DFT results

trigonal InBaAs [No. 156] by PET-MAD-S 1.6 (machine-learned potential) -> E_f -0.9 eV atom⁻¹
tetragonal TaMgSb [No. 129] by rSCAN -> E_f -0.2 eV atom⁻¹
monoclinic Al3Ag [No. 11] by PET-MAD-S 1.6 (machine-learned potential) -> E_f 0.0 eV atom⁻¹
Rb2LaBiTe2S2 [P2/m] by r2SCAN meta-GGA -> E_f -1.4 eV atom⁻¹
tetragonal RuHf2Mg3 [No. 123] by DFT-LDA -> E_f -0.2 eV atom⁻¹
tetragonal Nb2YGe2 [No. 139] by mBEEF -> E_f -0.7 eV atom⁻¹
orthorhombic Nb2O5 [No. 43] by DFT (PBEsol) -> E_f -2.4 eV atom⁻¹ [observed: Nb2O5 (high-temperature form, P2/m): formation enthalpy = -454 kcal/mol (298 K)]
monoclinic Cd3MgS3Se [No. 8] by DFT-LDA (remark: doubtful: it includes the strain energy of another functional's geometry) -> E_f -0.8 eV atom⁻¹
CoCu2SiSe4 [I-42m] by r2SCAN meta-GGA (remark: not the ground state) -> E_f -0.4 eV atom⁻¹
rhombohedral SnPb3O6 [No. 148] by DFT-LDA -> E_f -1.5 eV atom⁻¹
orthorhombic Ti2HfSi6 [No. 21] by HSE06 hybrid DFT -> E_f -0.5 eV atom⁻¹
triclinic GaScZnSe2STe [No. 1] by MS1 -> E_f -0.9 eV atom⁻¹
tetragonal Li3PS4 [No. 121] by HSE06 hybrid DFT (remark: doubtful: it includes the strain energy of another functional's geometry) -> E_f -1.0 eV atom⁻¹
orthorhombic Al2In2PAs3 [No. 25] by r2SCAN meta-GGA -> E_f -0.5 eV atom⁻¹
HfZrO2 [P321] by LAK -> E_f -2.9 eV atom⁻¹
monoclinic TiS2Br2 [No. 12] by PET-OMat-S+D3(BJ) (machine-learned potential) -> E_f -1.2 eV atom⁻¹
rhombohedral Hg4MgS3Te2 [No. 160] by DFT-LDA (remark: doubtful: it includes the strain energy of another functional's geometry) -> E_f -0.3 eV atom⁻¹
orthorhombic NiCoGe2 [No. 26] by r2SCAN meta-GGA -> E_f -0.2 eV atom⁻¹
hexagonal ZnPtMg4Ge2 [No. 187] by PET-OMat-S (machine-learned potential) -> E_f -0.3 eV atom⁻¹
monoclinic VOCl2Br [No. 12] by r2SCAN meta-GGA (remark: doubtful: it includes the strain energy of another functional's geometry) -> E_f -1.5 eV atom⁻¹
cubic HgMgRb2F6 [No. 225] by PET-MAD-S 1.6 (machine-learned potential) -> E_f -2.9 eV atom⁻¹
NbAl5 [P6322] by DFT-LDA (remark: doubtful: it includes the strain energy of another functional's geometry) -> E_f -0.2 eV atom⁻¹
rhombohedral FeBiB2O6 [No. 148] by DFT-LDA (remark: not the ground state; doubtful: it includes the strain energy of another functional's geometry) -> E_f -2.0 eV atom⁻¹
tetragonal AuCuLa10 [No. 139] by AM05 (remark: doubtful: it includes the strain energy of another functional's geometry) -> E_f -0.1 eV atom⁻¹
tetragonal SnPb2SiAs4 [No. 82] by DFT (PBEsol) (remark: doubtful: it relaxed to a cell whose proportions differ from the given one's by over 8%) -> E_f 0.1 eV atom⁻¹
tetragonal CuAg2AsSe4 [No. 82] by GAM -> E_f -0.1 eV atom⁻¹
tetragonal YLaS2 [No. 123] by r2SCAN meta-GGA -> E_f -2.3 eV atom⁻¹
orthorhombic Al3InAsSb3 [No. 38] by PET-OMat-S (machine-learned potential) -> E_f -0.2 eV atom⁻¹
monoclinic Al3In3P5Sb [No. 8] by r2SCAN meta-GGA -> E_f -0.5 eV atom⁻¹
tetragonal Ca3BaS4 [No. 123] by DFT (PBEsol) -> E_f -2.1 eV atom⁻¹
cubic Mg2Ca6N [No. 225] by r2SCAN meta-GGA -> E_f -0.4 eV atom⁻¹
tetragonal ScFe2WN [No. 123] by WC (remark: doubtful: it includes the strain energy of another functional's geometry) -> E_f -0.3 eV atom⁻¹